Simulation summary

DFT (PBEsol) gives Sn2GeC (space group P-4m2, no. 115) an enthalpy of formation of 0.63 eV per atom. DFT-LDA predicts that HgCdSTe (space group R3m) (remark: doubtful: it includes the strain energy of another functional's geometry) has an enthalpy of formation of -0.28 eV per atom. SCAN gives MoZrN2 (space group P-3m1, no. 164) an average DOS within approximately ±0.2 eV of the Fermi level of 0.285 states/eV per atom. MACE-MPA-0 (machine-learned potential) predicts that Si2GeO6 (space group C2) (+1.6% biaxial strain in the (010) plane, other dimensions held) (remark: without LO-TO splitting) has a highest optical phonon frequency at Γ of 1090 1/cm.